{"compound": "AgCuHgGeTe4(1 1 0) surface", "space_group": "I-4, No. 82", "method": "RPBE", "DFT-RPBE adsorption energy E_ads of H [eV]": 0.51}
{"compound": "Nd5Se4(10-110) surface", "space_group": "R-3m, No. 166", "method": "RPBE", "DFT-RPBE adsorption energy E_ads of H [eV]": -0.64, "DFT-RPBE adsorption energy E_ads of S [eV]": -4.21, "RPBE adsorption energy difference E_ads(H) − E_ads(S) [eV]": 3.57}
{"compound": "KLaSiS4(0 0 1) surface", "space_group": "P2_1, No. 4", "method": "RPBE", "remark": "relaxed again to a volume 11% larger than its try's", "DFT-RPBE adsorption energy E_ads of H [eV]": 2.03}
{"compound": "zinc-blende InAs(1 1 0) surface", "space_group": "F-43m, No. 216", "method": "RPBE", "remark": "relaxed again to a volume 9% larger than its try's", "DFT-RPBE adsorption energy E_ads of H [eV]": 0.61}
{"compound": "Ta3GaN(1 3 0) surface", "space_group": "Cmcm, No. 63", "method": "RPBE", "DFT-RPBE adsorption energy E_ads of H [eV]": -0.71}
{"compound": "BaAg5(11-21) surface", "space_group": "P6/mmm, No. 191", "system": "slab: large", "method": "RPBE", "remark": "relaxed again to a volume 9% larger than its try's", "DFT-RPBE adsorption energy E_ads of H [eV]": 0.062}
{"compound": "ZrGe(0 0 1) surface", "space_group": "Pnma, No. 62", "system": "slab: large", "method": "RPBE", "DFT-RPBE adsorption energy E_ads of H [eV]": -0.01, "DFT-RPBE adsorption energy E_ads of Cl [eV]": -1.83, "RPBE adsorption energy difference E_ads(H) − E_ads(Cl) [eV]": 1.81}
{"compound": "Au2TlBi2(2 0 -1) surface", "space_group": "C2/m, No. 12", "method": "RPBE", "remark": "relaxed again to a c axis 6% longer than its try's", "DFT-RPBE adsorption energy E_ads of H [eV]": 0.55, "DFT-RPBE adsorption energy E_ads of S [eV]": -0.05, "RPBE adsorption energy difference E_ads(H) − E_ads(S) [eV]": 0.60}
{"compound": "famatinite-type In3GaAs4(1 0 2) surface", "space_group": "I-42m, No. 121", "method": "RPBE", "remark": "relaxed again to a volume 9% larger than its try's", "DFT-RPBE adsorption energy E_ads of H [eV]": 0.61}
{"compound": "Li2Zn2TeO6(0 0 1) surface", "space_group": "C2/m, No. 12", "method": "RPBE", "remark": "relaxed again to a volume 10% larger than its try's", "DFT-RPBE adsorption energy E_ads of H [eV]": 0.32}
{"compound": "PdPtBi2(11-20) surface", "space_group": "P-3m1, No. 164", "method": "RPBE", "DFT-RPBE adsorption energy E_ads of H [eV]": -0.10}
{"compound": "MnGe(0001) surface", "space_group": "P6/mmm, No. 191", "system": "slab: large", "method": "RPBE", "DFT-RPBE adsorption energy E_ads of H [eV]": -0.80, "DFT-RPBE adsorption energy E_ads of Cl [eV]": -1.34, "RPBE adsorption energy difference E_ads(H) − E_ads(Cl) [eV]": 0.54}
{"compound": "ScCoGa5(1 1 2) surface", "space_group": "P4/mmm, No. 123", "method": "RPBE", "DFT-RPBE adsorption energy E_ads of H [eV]": -0.28, "OH adsorption energy (RPBE) [eV]": -0.67, "RPBE adsorption energy difference ΔE_H − ΔE_OH [eV]": 0.39}
{"compound": "InGaAs2", "space_group": "I-42d, No. 122", "method": "RPBE", "remark": "relaxed again to a volume 9% larger than its try's", "DFT-RPBE adsorption energy E_ads of H [eV]": 0.62, "OH adsorption energy (RPBE) [eV]": 0.74, "RPBE adsorption energy difference ΔE_H − ΔE_OH [eV]": -0.12}
{"compound": "D03 FeCo3(1 1 0) surface", "method": "RPBE", "DFT-RPBE adsorption energy E_ads of H [eV]": -0.37, "CH3 adsorption energy (RPBE) [eV]": 0.73, "RPBE adsorption energy difference ΔE_H − ΔE_CH3 [eV]": -1.10}
{"compound": "Mg2TeSe", "space_group": "R3m", "system": "(11-20) surface", "method": "RPBE", "DFT-RPBE adsorption energy E_ads of H [eV]": 1.69}
{"compound": "Ta5Mo4Fe(0 0 1) surface", "space_group": "P4/mmm, No. 123", "method": "RPBE", "DFT-RPBE adsorption energy E_ads of H [eV]": -0.56, "OH adsorption energy (RPBE) [eV]": -1.277, "RPBE adsorption energy difference ΔE_H − ΔE_OH [eV]": 0.72}
{"compound": "Sc5Al(0 1 0) surface", "space_group": "Cmmm, No. 65", "method": "RPBE", "DFT-RPBE adsorption energy E_ads of H [eV]": -0.80, "DFT-RPBE adsorption energy E_ads of S [eV]": -3.74, "RPBE adsorption energy difference E_ads(H) − E_ads(S) [eV]": 2.95}
{"compound": "PrYMg4(1 1 1) surface", "space_group": "F-43m, No. 216", "method": "RPBE", "DFT-RPBE adsorption energy E_ads of H [eV]": -0.50}
{"compound": "ZrCoGa2(1 1 0) surface", "space_group": "I4mm, No. 107", "system": "slab: large", "method": "RPBE", "DFT-RPBE adsorption energy E_ads of H [eV]": -0.51}
{"compound": "LiPb3", "space_group": "I4/mmm, No. 139", "method": "RPBE", "remark": "+0.22 eV on another face", "DFT-RPBE adsorption energy E_ads of H [eV]": 0.55}
{"compound": "SrHfP2(10-14) surface", "space_group": "R-3m, No. 166", "system": "slab: large", "method": "RPBE", "DFT-RPBE adsorption energy E_ads of H [eV]": 0.24}
{"compound": "rock-salt ZrN(1 0 0) surface", "space_group": "Fm-3m, No. 225", "method": "RPBE", "DFT-RPBE adsorption energy E_ads of H [eV]": -0.017}
{"compound": "BaIrGa3", "space_group": "Imma", "method": "RPBE", "DFT-RPBE adsorption energy E_ads of H [eV]": -0.262, "RPBE adsorption energy difference ΔE_H − ΔE_CO [eV]": 0.69}